DFT results

## amorphous SiO2 with 4.1 OH per nm², reaction MoOF4 → MoOF3* + F* at a full inhibitor layer of acetic acid (bound by AcOH + OH* → C2H3O2* + H2O; 3.4 per nm²), less one molecule per cell,, 1.45 nm² cell
r²SCAN+rVV10 results
remark: one patch of a glass that a learned potential made; the slab has a lower form
Bader partial charge on the reacting Si atom in the transition-state structure: 3.36 e
Bader partial charge on the reacting O atom in the transition-state structure: -1.43 e
Bader partial charge on the reacting Mo atom in the transition-state structure: 2.96 e
Bader partial charge on the reacting F atom in the transition-state structure: -0.84 e

## (0001)-oriented β-Si₃N₄ covered by NH₂ and NH species at respective areal densities of 6.0 and 6.0 per nm², etch step (*N)2(*NH)SiH + HF(g) + H2O(g) → (*N)2SiHF···*NH2 + H2O(g) (HF adding across the Si-N back bond (to *NH), with H2O as the proton's relay), 1.50 nm² surface cell
r²SCAN+rVV10 results
remark: charges from the smooth valence density
q_Bader(reacting Si) at the TS: 2.98 e
q_Bader(reacting N) at the TS: -1.90 e
q_Bader(reacting F) at the TS: -0.82 e
q_Bader(reacting O) at the TS: -1.30 e